Computed values

- TaAl₂C₂ (#71), at 1.5 GPa: DFT (r2SCAN) first-shell Ta bond distance (max.) 2.179 Å, volume strain εV -0.764 %